IrSi2 in Fm-3m
functional: PET-OMat-S (machine-learned potential)
volume per atom: 16 Å^3/atom

BeGeAs2 in R3m, (11-20) slab, 7.6 Å thin film
functional: PBE+rVV10L
E_vac − E_VBM: 5.0 eV

WMo2 in P-3m1, Zr_W, on 1 of 9 sublattice sites
functional: DFT (PBEsol)
near-Fermi-level density of states (DOS, window half-width ≈ 0.4 eV): 0.576 states/eV per atom

GaAl6P7 in Cm, Hg_Al (site 3 of 6), on 1 of 18 sublattice sites
functional: PET-OMat-S+D3(BJ) (machine-learned potential)
energy of substitution: 2.1 eV

GeSiCSn in P3m1, (11-20) slab, 3.7 Å thin film
functional: RPBE
E_vac − E_VBM: 4.7 eV

Co2NiAl in I4/mmm
functional: DFT (PBE)
cell length a: 3.552 angstrom
unit cell dimension c: 7.231 angstrom
volumetric mass density: 7.411 g/cm3
mean nearest-neighbor separation: 2.511 angstrom
shortest interatomic distance d_min: 2.511 angstrom

Mg3ZnO4 in P4/mmm, (110) slab, 6.3 Å thin film
functional: CHGNet 0.3.0 (machine-learned potential)
surface energy γ: 0.7 J m-2

NbW2S6, Bi_S (next to 1 Nb and 2 W) in a sheet, on 1 of 30 sublattice sites
functional: DFT (PBEsol)
remark: doubtful
work function Φ: 5.7 eV